DFT results

- TaNbO₅ (P2₁/m), (010) surface plane, 9.6 Å film: PBE E_vac − E_CBM 4.17 eV
- InGaAl₂N₄ (Pm), point defect Hg_Ga, 1 in 4: PBE (remark: doubtful: it includes the strain energy of another functional's geometry) substitutional energy 4.52 eV
- ScAlO₃ (R32): PBE formation energy per atom -3.18 eV/atom
- In3PAsSb (Cm), (010) surface, 4.4 Å film: PET-MAD-S 1.6 (machine-learned potential) surface energy 0.46 J/m²
- RuNi (R-3m), (11-20) surface, 7.8 Å film: r2SCAN avg. NN distance rNN 2.471 Å, film thickness (nucleus to nucleus) 6.208 Å, minimum interatomic distance 2.446 Å
- ZnGePAs (R3m), (112̄0) surface plane, 7.8 Å film: LDA (remark: doubtful: it includes the strain energy of another functional's geometry) surface energy 0.81 J/m²
- YTaO₄ (P2₁), (100) surface plane, 15.3 Å film: r2SCAN valence band maximum below the vacuum level 7.03 eV
- BiIr₂NbS₈, point defect V_Ir⁰ (site 2 of 2) in a sheet, 36-atom cell: LDA E_vac − E_CBM 5.78 eV
- Ca₃Sr (Pm3̄m), point defect Cᵢ⁰, 32-atom cell: PBEsol D(E) averaged from about 0.4 eV below to about 0.4 eV above EF 1.169 states/eV per atom
- fcc Cu, (111) surface plane, 8.2 Å film: EAM (force field) surface energy 1.24 J/m²; vs experiment: Cu (fcc, Fm-3m): mean surface energy 1.75 J/m²
- γ-MoNi₃, (100) surface plane, 6.2 Å film: PBE D(E) averaged from about 0.2 eV below to about 0.2 eV above EF 0.962 states/eV per atom
- SiSe₂ (Ibam): PBE+D3(BJ) mean high-frequency relative permittivity 5.577, zero-frequency electronic refractive index (directional average) 2.362